Computed values

Si-N bond scission by aqueous H3PO4 in Si(OH)3-NHSiH3 (a model cluster for Si3N4), extra explicit waters: 4, etchant: 1 M, mechanism: associative / PBE0-D3(BJ)/SMD//B3LYP-D4 (remark: this method missed its lab check) / complexation free energy at 25 °C (reactant complex minus separated reactants) 16.0 kJ mol⁻¹ / Gibbs free energy change at 25 °C from the separated reactants to transition state 1 (Si-O bond-forming step) 39.7 kJ mol⁻¹ / Gibbs free energy change for forming the intermediate adduct from the separated reactants at 25 °C 7.0 kJ mol⁻¹ / ΔG of TS2 vs. separated reactants (Si–N cleavage, 25 °C) 20.6 kJ mol⁻¹ / G_rel of the product complex (25 °C, reference: infinitely separated reactants) -40.1 kJ mol⁻¹
Si–C bond breaking by F⁻ in aqueous solution for SiF3–CH2NH2, a cluster model of an unexposed or plasma-treated low-k dielectric film, extra explicit waters: 3, etchant: 1 M, mechanism: associative / PBE0-D3(BJ)/SMD//B3LYP-D4 (remark: this method missed its lab check) / complexation free energy at 25 °C (reactant complex minus separated reactants) 32.5 kJ mol⁻¹ / ΔG of the first intermediate (adduct) vs. separated reactants at 25 °C -42.0 kJ mol⁻¹ / G(TS2) − ΣG(isolated reactants) for the Si–F bond-forming step at 25 °C -3.1 kJ mol⁻¹ / relative free energy at 25 °C of the adduct formed as the second intermediate, with the sum of the isolated reactants set to zero -26.9 kJ mol⁻¹ / Gibbs energy of the third transition state relative to the separated reactants (Si-C breaks and 3 H transfers, 25 °C) 77.9 kJ/mol / G_rel of the product complex (25 °C, reference: infinitely separated reactants) -125.0 kJ mol⁻¹
water-induced Si–Si bond scission in the SiH2(SiH3)-SiH3 cluster model of silicon in aqueous solution, model with 4 extra explicit waters, reacting directly in pure water without forming an adduct / LC-ωPBE-D3(BJ)/SMD//B3LYP-D4 (remark: this method missed its lab check) / complexation free energy at 25 °C (reactant complex minus separated reactants) 25.7 kJ mol⁻¹ / Gibbs energy of activation Δ‡G at 25 °C referenced to the separated reactants (Si–O bond making, Si–Si bond breaking, 4 hydrogen transfers) 135.7 kJ mol⁻¹ / G_rel of the product complex (25 °C, reference: infinitely separated reactants) -32.3 kJ mol⁻¹
scission of the Si-N bond of Si(NH2)2(OH)-N(SiH3)2 (a Si3N4 model cluster) by H2PO4⁻ in aqueous solution, extra explicit waters: 3, etchant: 1 M, mechanism: associative / r2SCAN-D4/SMD//B3LYP-D4 (remark: this method missed its lab check) / complexation free energy at 25 °C (reactant complex minus separated reactants) -6.4 kJ mol⁻¹ / Gibbs free energy change at 25 °C from the separated reactants to transition state 1 (Si-O bond-forming step) 27.1 kJ mol⁻¹ / ΔG of the first intermediate (adduct) vs. separated reactants at 25 °C 20.4 kJ mol⁻¹ / Gibbs free energy of the second transition state (H transfer) relative to the separated reactants at 25 °C 17.4 kJ mol⁻¹ / relative free energy at 25 °C of the adduct formed as the second intermediate, with the sum of the isolated reactants set to zero -21.8 kJ mol⁻¹ / TS3 free energy referenced to the free reactants (H transfer, 25 °C) -1.6 kJ mol⁻¹
reaction of HF with TaO(OH)2–OTaO(OH)2 (model compound for Ta2O5) that cleaves the Ta–O linkage in aqueous solution, explicit solvation by 4 further H2O, 1 mol dm⁻³ etchant, mechanism in which the metal first coordinates the new ligand / LC-ωPBE-D3(BJ)/SMD//B3LYP-D4 (remark: this method missed its lab check; includes the metal's uptake of water; the metal may hold too few waters; forms with a further bridge, which can be much lower, were left out) / complexation free energy at 25 °C (reactant complex minus separated reactants) -97.1 kJ mol⁻¹ / first transition-state free energy with respect to infinitely separated reactants (tantalum–fluorine bond formation and hydrogen transfer, 25 °C) -71.0 kJ mol⁻¹ / relative free energy ΔG of IM1 at 25 °C (bond still intact, new ligand other than water at the metal centre, separated reactants taken as zero) -136.6 kJ mol⁻¹ / free energy at 25 °C of the second activated complex (2 hydrogen transfers) relative to the sum of the individual reactant free energies -74.6 kJ mol⁻¹ / free energy of intermediate 2, with the bond unbroken and a new non-aqua ligand on the metal centre, relative to the isolated reactants at 25 °C -113.1 kJ mol⁻¹ / G_rel of the product complex (25 °C, reference: infinitely separated reactants) -105.2 kJ mol⁻¹
the aqueous cleavage of the Si-N bond of Si(SiH3)3-NHSiH3 (a cluster model of silicon-rich nitride) by F⁻, 3 further explicit waters, etchant at 1 mol/L, associative path / ωB97M-V/C-PCM//B3LYP-D4 (remark: this method missed its lab check) / complexation free energy at 25 °C (reactant complex minus separated reactants) 36.6 kJ mol⁻¹ / Gibbs free energy change at 25 °C from the separated reactants to transition state 1 (Si-F bond-forming step) 51.1 kJ mol⁻¹ / ΔG of the first intermediate (adduct) vs. separated reactants at 25 °C 35.2 kJ mol⁻¹ / Gibbs free energy of the second transition state (H transfer) relative to the separated reactants at 25 °C 72.7 kJ mol⁻¹ / relative free energy at 25 °C of the adduct formed as the second intermediate, with the sum of the isolated reactants set to zero 72.3 kJ mol⁻¹
the aqueous cleavage of the Si-N bond of Si(NH2)3-NH2 (a cluster model of silicon nitride) by H3PO4, 1 further explicit water, etchant at 1 mol/L, associative path / DLPNO-CCSD(T)/CBS//B3LYP-D4 plus ωB97M-V/SMD solvation (remark: this method missed its lab check) / complexation free energy at 25 °C (reactant complex minus separated reactants) -21.5 kJ mol⁻¹ / first transition-state free energy with respect to infinitely separated reactants (silicon–oxygen bond formation and hydrogen transfer, 25 °C) -0.5 kJ mol⁻¹ / Gibbs free energy change for forming the intermediate adduct from the separated reactants at 25 °C -90.0 kJ mol⁻¹ / ΔG of TS2 vs. separated reactants (Si–N cleavage, 25 °C) -48.9 kJ mol⁻¹ / G_rel of the product complex (25 °C, reference: infinitely separated reactants) -125.0 kJ mol⁻¹
the aqueous cleavage of the Si-C bond of SiF3-CH2Cl (a cluster model of a low-k film, as made or after a plasma) by HF, 3 further explicit waters, etchant at 1 mol/L, associative path / LC-ωPBE-D3(BJ)/SMD//B3LYP-D4 (remark: this method missed its lab check) / complexation free energy at 25 °C (reactant complex minus separated reactants) 29.0 kJ mol⁻¹ / Gibbs energy of the first transition state relative to the separated reactants (Si-F forms, Si-O forms and H transfer, 25 °C) 61.8 kJ/mol / Gibbs free energy change for forming the intermediate adduct from the separated reactants at 25 °C 28.1 kJ mol⁻¹ / ΔG‡(TS2) with respect to the separated reactants for Si–C scission with H transfer at 25 °C 133.5 kJ mol⁻¹ / G_rel of the product complex (25 °C, reference: infinitely separated reactants) -87.5 kJ mol⁻¹
aqueous etch step in which H3PO4 breaks the Si-N bond of Si(NH2)2-NH in silicon nitride modeled as the ring cluster Si(NH2)2NH(SiH2NH)3, extra explicit waters: 3, etchant: 1 M, mechanism: associative / PBE0-D3(BJ)/SMD//B3LYP-D4 (remark: this method missed its lab check) / complexation free energy at 25 °C (reactant complex minus separated reactants) -24.8 kJ mol⁻¹ / Gibbs free energy change at 25 °C from the separated reactants to transition state 1 (Si-O bond-forming step) 11.4 kJ mol⁻¹ / ΔG of the first intermediate (adduct) vs. separated reactants at 25 °C -38.0 kJ mol⁻¹ / Gibbs free energy of the second transition state (H transfer) relative to the separated reactants at 25 °C -41.1 kJ mol⁻¹ / relative free energy at 25 °C of the adduct formed as the second intermediate, with the sum of the isolated reactants set to zero -45.2 kJ mol⁻¹ / Gibbs free energy change from the isolated reactants to transition state 3 (silicon–nitrogen bond scission) at 25 °C -25.4 kJ mol⁻¹
aqueous oxidation of the Si-Si bond of SiF3-SiH2PH2 (a cluster model of phosphorus-doped silicon) by H2O2, extra explicit H2O: 3, etchant: 1 mol/L, reaction type: multistep oxidation / r2SCAN-D4/SMD//B3LYP-D4 (remark: this method missed its lab check) / complexation free energy at 25 °C (reactant complex minus separated reactants) 21.1 kJ mol⁻¹ / Gibbs free energy change at 25 °C from the separated reactants to transition state 1 (Si-O bond-forming step) 31.6 kJ mol⁻¹ / ΔG of the first intermediate (adduct) vs. separated reactants at 25 °C 25.2 kJ mol⁻¹ / relative free energy at 25 °C of the adduct formed as the second intermediate, with the sum of the isolated reactants set to zero 19.5 kJ mol⁻¹ / Gibbs energy of the third transition state relative to the separated reactants (Si-O forming, Si-Si breaking, O-O breaking and H transfer, 25 °C) 8.9 kJ mol⁻¹ / G_rel of the product complex (25 °C, reference: infinitely separated reactants) -524.0 kJ mol⁻¹
oxidation of the Ge–Ge bond in the germanium cluster model GeH2(GeH3)–GeH3 by HO2⁻ in aqueous solution, 2 extra explicit waters, c(etchant) = 1 mol/L, oxidation in one step / ωB97M-V/C-PCM//B3LYP-D4 (remark: this method missed its lab check) / complexation free energy at 25 °C (reactant complex minus separated reactants) 40.0 kJ mol⁻¹ / free-energy barrier relative to infinitely separated reactants, 2 Ge-O bonds form, Ge-Ge breaks, O-O breaks, H transfer, 25 °C 110.7 kJ mol⁻¹ / G_rel of the product complex (25 °C, reference: infinitely separated reactants) -317.0 kJ mol⁻¹
the aqueous cleavage of the Si-O bond of Si(CH3)(OH)2-OSiH3 (a cluster model of a low-k organosilicate) by HF2⁻, 4 further explicit waters, etchant at 1 mol/L, associative path / r2SCAN-D4/SMD//B3LYP-D4 (remark: this method missed its lab check) / complexation free energy at 25 °C (reactant complex minus separated reactants) 6.5 kJ mol⁻¹ / Gibbs free energy change at 25 °C from the separated reactants to transition state 1 (Si-F bond-forming step) 48.3 kJ mol⁻¹ / Gibbs free energy change for forming the intermediate adduct from the separated reactants at 25 °C 41.1 kJ mol⁻¹ / relative Gibbs energy of TS2 (Si-O cleavage and H transfer, 25 °C, separated reactants = 0) 45.9 kJ mol⁻¹ / G_rel of the product complex (25 °C, reference: infinitely separated reactants) 8.5 kJ mol⁻¹
the aqueous cleavage of the Si-N bond of Si(NH2)3-NH2 (a cluster model of silicon nitride) by water, 4 further explicit waters, in pure water, associative path / PBE0-D3(BJ)/SMD//B3LYP-D4 (remark: this method missed its lab check) / complexation free energy at 25 °C (reactant complex minus separated reactants) 2.8 kJ mol⁻¹ / Gibbs free energy change at 25 °C from the separated reactants to transition state 1 (Si-O bond-forming step) 70.4 kJ mol⁻¹ / ΔG of the first intermediate (adduct) vs. separated reactants at 25 °C -12.9 kJ mol⁻¹ / relative free energy at 25 °C of the adduct formed as the second intermediate, with the sum of the isolated reactants set to zero -10.2 kJ mol⁻¹ / ΔG of TS2 vs. separated reactants (Si–N cleavage, 25 °C) -8.2 kJ mol⁻¹ / G_rel of the product complex (25 °C, reference: infinitely separated reactants) -73.0 kJ mol⁻¹
Si–Si oxidation reaction between the HO2⁻ anion and the Si(SiH3)F2–SiH3 molecular cluster model of silicon in water, 1 extra explicit H2O, 1 M etchant, multistep oxidation / ωB97M-V/C-PCM//B3LYP-D4 (remark: this method missed its lab check; with so few waters the separated reactants lie too high, so the etchant seems too reactive) / complexation free energy at 25 °C (reactant complex minus separated reactants) 13.6 kJ mol⁻¹ / ΔG of the first intermediate (adduct) vs. separated reactants at 25 °C -7.8 kJ mol⁻¹ / ΔG(TS2) relative to separated reactants at 25 °C, Si–O forms and Si–O breaks -6.8 kJ mol⁻¹ / free energy of the second intermediate with respect to the isolated reactants, bond unbroken, 25 °C -24.3 kJ mol⁻¹ / Gibbs energy of the third transition state relative to the separated reactants (Si-O forms and Si-O breaks, 25 °C) -14.7 kJ/mol / G(INT3, adduct) − G(separated reactants) at 25 °C -76.1 kJ mol⁻¹
hydrated F⁻ and NH4⁺ cleaving the Ge-Ge bond of Ge(OH)3-GeH3, a cluster model of Ge, 3 extra explicit H2O, [preassociated etchant] = 1 M, associative mechanism / ωB97M-V/C-PCM//B3LYP-D4 (remark: this method missed its lab check) / complexation free energy at 25 °C (reactant complex minus separated reactants) 15.1 kJ mol⁻¹ / Gibbs free energy change at 25 °C from the separated reactants to transition state 1 (Ge-F bond-forming step) 22.8 kJ mol⁻¹ / ΔG of the first intermediate (adduct) vs. separated reactants at 25 °C 14.2 kJ mol⁻¹ / Gibbs energy change from the separated reactants to transition state 2 (Ge–Ge bond scission) at 25 °C 113.6 kJ mol⁻¹ / relative free energy of the bond-cleaved second intermediate bearing a new group on its center (25 °C, sum of isolated reactants set to zero) 112.0 kJ mol⁻¹ / TS3 free energy referenced to the free reactants (H transfer, 25 °C) 122.1 kJ mol⁻¹
Si-H scission in the SiGe cluster model SiH2(GeH3)-H by H2O, assisted by NH3, in water, extra explicit waters: 3, etchant: 1 M, mechanism: associative / r2SCAN-D4/SMD//B3LYP-D4 (remark: this method missed its lab check) / complexation free energy at 25 °C (reactant complex minus separated reactants) 30.4 kJ mol⁻¹ / first transition-state free energy with respect to infinitely separated reactants (silicon–oxygen bond formation and hydrogen transfer, 25 °C) 68.5 kJ mol⁻¹ / Gibbs free energy change for forming the intermediate adduct from the separated reactants at 25 °C 53.8 kJ mol⁻¹ / free energy of the Si–H cleavage/H-transfer transition state TS2 at 25 °C relative to the reactants at infinite separation 78.2 kJ mol⁻¹ / G_rel of the product complex (25 °C, reference: infinitely separated reactants) -42.2 kJ mol⁻¹